1. bare InP(110), surface In atom (bonded to 3 P, and to S of the adsorbate; 0.2 Å below the adsorbate-free surface's top heavy atom) beside the adsorbed product of the step H2S → SH* + H* (H2S dissociates at a bond to H), coverage 0.68 per nm²: r2SCAN on r2SCAN+rVV10 geometries (remark: the product may have lower forms) Bader charge of In (ground state) 1.02 e, Bader charge of In (with the core hole, counting its charge) 1.20 e